Calculations on Se4Zr3 (No. 12) with PET-MAD-S 1.6 (machine-learned potential) yield a lowest optical phonon frequency at Γ (imaginary shown as negative) of 70.78 1/cm.
Calculations on a sheet of Mo4ReS9Te (Cm) (1 layer) with rVV10 yield a net spin moment of 0.02 μB/atom.
With r2SCAN+rVV10, we obtain for CoGeMn2 (No. 216) a mean density of states in a window of roughly ±0.4 eV centred on EF of 0.632 states/eV per atom, a spin polarization near EF of -41.08 % and a largest on-site spin moment of 3.805 μ_B.
With GAM, we obtain for Nb3CoRh2 (C2/m) a mean density of states in a window of roughly ±0.4 eV centred on EF of 1.060 states/eV per atom.
Calculations on the (010) surface of Ti3Ru (Cmcm) (13.3 Å film) with PBEsol yield a workfunction of 4.20 eV.
With HSE06, we obtain for Ag4Ba3La (No. 123) a mean density of states in a window of roughly ±0.2 eV centred on EF of 0.843 states/eV per atom.
Calculations on AlCoLa2O6 (No. 148) with PBEsol+SOC (remark: doubtful: the cells may be in different spin or electronic states, so their differences needn't come from the stated change) yield a calculated largest eigenvalue gap in the neighborhood of the Fermi level of 0.748 eV.
With PBEsol, we obtain for an O_N center (site 1 of 3) in CN3Nb3W (No. 156) (1 of 12 replaced) a substitutional energy of -1.34 eV.
Calculations on HNSr (No. 63) with HSE06 yield a formation energy from the elements of -0.70 eV per atom.
Calculations on a Ni_Al center in sodalite-type tetracalcium trialuminate (1 of 12 replaced) with PBEsol yield a net spin magnetization integrated over the cell of 3 μ_B and a largest on-site spin moment of 1.827 μ_B.
Calculations on Sc4CSeS2 (I4/mmm) with HSE06 yield a mean density of states in a window of roughly ±0.4 eV centred on EF of 0.299 states/eV per atom, a Hill shear modulus of 77.33 GPa, a Young's modulus E in the Hill approximation of 187.2 GPa, an elastic modulus C11 of 260.1 GPa, an elastic modulus C12 of 35.50 GPa and an elastic modulus C13 of 37.86 GPa.
Calculations on a neutral Mn_Al center in AlGeMn4 (No. 26) (24-atom supercell) with HISS yield a mean density of states in a window of roughly ±0.4 eV centred on EF of 0.338 states/eV per atom, a spin polarization near EF of -33.61 %, a net spin magnetization integrated over the cell of 65.69 μ_B and a largest on-site spin moment of 4.136 μ_B.
With r2SCAN+rVV10, we obtain for a neutral Ge_Te center (site 2 of 2) in Bi2GeLa6Te3 (No. 12) (36-atom host supercell, chemical potentials taken from the elemental phases) (remark: doubtful: it includes the strain energy of another functional's geometry) a ΔEf of 1.75 eV.
With N12, we obtain for a (100) surface slab of GaMgRu (approximately 10 Å thick, indexed in the ordered unit cell, with In on the outermost Ga sites) a mean density of states in a window of roughly ±0.2 eV centred on EF of 0.766 states/eV per atom.
With r2SCAN, we obtain for a (001) slab of tantalum dioxide (TaO2) (No. 14) (7.6 Å thick layer) a workfunction of 4.38 eV.
Calculations on the (110) surface of Sc3Rh (Pnma) (7.8 Å film) with r2SCAN+D3(BJ) yield a workfunction of 3.63 eV.
Calculations on a neutral Sb_Sr center in O6SbScSr2 (No. 87) (30-atom host supercell, chemical potentials taken from the elemental phases) with r2SCAN+D3(BJ) yield a ΔEf of 7.26 eV.
With r2SCAN+SOC, we obtain for CeIrSb(010) surface (No. 62) (4.5 Å thick layer) (remark: doubtful: it includes the strain energy of another functional's geometry) a surface energy of 1.06 J m⁻².
With rev-vdW-DF2, we obtain for a neutral Vac_Ti center (next to 4 S and 2 Se) in a sheet of Hf3S4Se6Ti2 (30-atom supercell) (remark: doubtful: the cell, or its vacuum, may be too small for this result) a calculated largest eigenvalue gap in the neighborhood of the Fermi level of 0.406 eV.
Calculations on AsBaSb(010) surface (No. 11) (8.5 Å thick layer) with HISS (remark: doubtful) yield a mean density of states in a window of roughly ±0.2 eV centred on EF of 0.282 states/eV per atom.
Calculations on NbS4Se4Sn2Ta (No. 2) with r2SCAN+D3(BJ) yield a Ta–neighbour distance averaged over the 6 closest atoms of 2.517 Å.
Calculations on RbMnCl2Br (I4/mcm) with PBEsol+DMFT yield a largest lasting magnetic moment of any d shell in the paramagnetic regime of 4.857 μ_B and a largest instantaneous d-shell moment m_inst of 4.871 μ_B.
Calculations on Co8LuTi7 (No. 227) (distant pair) with SevenNet-l3i5 (machine-learned potential) yield an E(pair) − E(isolated defects) of 0.261 eV.
Calculations on Ga2IrRuSr(100) surface (No. 119) (12.7 Å thick layer) with MS1 (remark: doubtful: it includes the strain energy of another functional's geometry) yield a surface energy of 1.47 J m⁻².